{"formula": "bare Ru(0001) surface", "case": "tricarbonyl(trimethylenemethane)ruthenium adsorbed on a full inhibitor layer of (dimethylamino)dimethyl(octyl)silane (bound by SiMe2(nOct)(NMe2) → SiC12H28N* + ½ H2; 1.9 per nm²), less one molecule per cell,, surface cell area 1.57 nm²", "xc": "optB88-vdW//r2SCAN+rVV10", "remark": "not checked against measurements; it binds more strongly between the inhibitors; the reference layer relaxed to a lower form", "molecular adsorption energy (negative if bound) [eV]": -0.57}
{"formula": "amorphous HfO2 surface bearing 6.7 OH groups per nm²", "case": "tetrakis(dimethylamido)hafnium adsorbed on a full inhibitor layer of isopropanol (bound by iPrOH + OH* → C3H7O* + H2O; 5.0 per nm²), surface cell area 1.19 nm²", "xc": "transition-state theory on ωB97M-V//r2SCAN+rVV10", "remark": "not checked against measurements; one patch of a glass that a learned potential made; with estimated vibrations", "log10 of the rate constant of molecular desorption in s⁻¹ (150 °C)": 10.3, "log10 of the rate constant of molecular desorption in s⁻¹ (250 °C)": 12.0, "log10 of the rate constant of molecular desorption in s⁻¹ (350 °C)": 13.1}
{"formula": "bare Cu(111) surface", "case": "reaction Hf(OiPr)4 → C12H27HfO4* + H* (by C-H scission; Hf(OiPr)4 = tetraisopropoxohafnium), surface cell area 1.48 nm²", "xc": "r2SCAN+rVV10", "zero-point correction to the transition-state energy (relative to the separated reactants) [eV]": -0.23}
{"formula": "methylated amorphous SiO2 with 2.8 Si-CH3/nm² and 1.4 OH/nm² (model of SiOCH)", "case": "reaction O-H* + Ir(MeCp)(chd) → O-Ir(chd)* + MeCpH (Ir(MeCp)(chd) = (1,3-cyclohexadiene)(methylcyclopentadienyl)iridium) at a full inhibitor layer of (dimethylamino)trimethylsilane (bound by SiMe3(NMe2) + H* → SiC3H9* + C2H7N; 0.7 per nm²), surface cell area 1.45 nm²", "xc": "optB88-vdW//r2SCAN+rVV10", "remark": "not checked against measurements; one patch of a glass that a learned potential made; the slab may have a lower form", "transition-state energy (relative to the separated reactants) [eV]": 0.78, "activation barrier (from the adsorbed state) [eV]": 1.67, "shift of the transition-state energy by the inhibitor (inhibited less uninhibited surface, each at its best site) [eV]": 0.36, "reaction energy (from the separated reactants to the adsorbed products) [eV]": 0.03, "reaction energy (from the separated reactants to the separated products) [eV]": 1.28}
{"formula": "amorphous MoO3 with 4.1 OH per nm² (a model of molybdenum's native oxide), carrying the product of Ru(PhEt)(Et-chd) → Ru(PhEt)* + Et-chd", "case": "reaction Ru(PhEt)* + H2 → RuH(PhEt)* + H* (with that H on an atom that held the fragment), surface cell area 1.46 nm²", "xc": "r2SCAN+rVV10", "remark": "not checked against measurements; a lower path may exist; from a constrained structure, not a true saddle; one patch of a glass that a learned potential made; the precursor's own reaction is doubtful", "transition-state energy (relative to the separated reactants) [eV]": 0.77}
{"formula": "W(110), with half a layer of O in threefold hollows (2×1)", "case": "reaction MoO2Cl2 → MoOCl2* + O*, 1.13 nm² cell", "xc": "r2SCAN+rVV10", "remark": "not checked against measurements; the path was followed in a higher electronic state", "reaction energy (from the separated reactants to the adsorbed products) [eV]": -2.69}
{"formula": "TiN (100), bare", "case": "reaction [C4H9S]* + MoO2(acac)2 → acac* + [C4H9S]MoO2(acac) (MoO2(acac)2 = bis(acetylacetonato)dioxomolybdenum) at a full inhibitor layer of butanethiol (bound by BuSH → C4H9S* + ½ H2; 5.6 per nm²), less one molecule per cell,, surface cell area 1.78 nm²", "xc": "rev-vdW-DF2//r2SCAN+rVV10", "remark": "not checked against measurements; a higher saddle may lie on the way; a structure isn't fully relaxed; from a constrained structure, not a true saddle; the reference layer relaxed to a lower form", "transition-state energy (relative to the separated reactants) [eV]": 3.11}
{"formula": "Si(100)-(2×1), with one NH2 and one H on each dimer, and every NH2 on the same side of the row", "case": "reaction Si-H* + MoO2Cl2 → Si-(MoO2Cl2·H)*, 1.18 nm² cell", "xc": "optB88-vdW//r2SCAN+rVV10", "remark": "r2SCAN+rVV10 missed its lab check on barriers; an approximate top, which may be no true saddle", "activation barrier (from the adsorbed state) [eV]": 0.90, "transition-state energy (relative to the separated reactants) [eV]": -0.31}
{"formula": "β-Si3N4(0001) with 6.0 Si-H/nm² and 6.0 NH/nm²", "case": "MoCl5 adsorbed, surface cell area 1.50 nm²", "xc": "transition-state theory on HSE06-D3(BJ)//r2SCAN+rVV10", "remark": "not checked against measurements; includes a rearrangement of the surface; the adsorbed molecule has a nearly broken bond", "Arrhenius activation energy of molecular desorption (250 °C) [eV]": 1.63, "log10 of the rate constant of molecular desorption in s⁻¹ (150 °C)": -1.9, "log10 of the rate constant of molecular desorption in s⁻¹ (250 °C)": 1.8, "log10 of the rate constant of molecular desorption in s⁻¹ (350 °C)": 4.4, "log10 of the rate constant of molecular desorption in s⁻¹ (450 °C)": 6.2}
{"formula": "bare Co(0001) surface", "case": "reaction C4H10O3P* + H2 → BuPO3H2 + H* at a full inhibitor layer of butylphosphonic acid (bound by BuPO3H2 → PC4H10O3* + ½ H2; 5.4 per nm²), surface cell area 1.47 nm²", "xc": "RPBE//r2SCAN+rVV10", "remark": "r2SCAN+rVV10 missed its lab check on layers' densities and losses", "transition-state energy (relative to the separated reactants) [eV]": 1.23, "largest barrier from a minimum on the path itself [eV]": 0.59, "reaction energy (from the separated reactants to the adsorbed products) [eV]": 0.43, "reaction energy (from the separated reactants to the separated products) [eV]": -1.90, "desorption energy of the gaseous product [eV]": -2.33}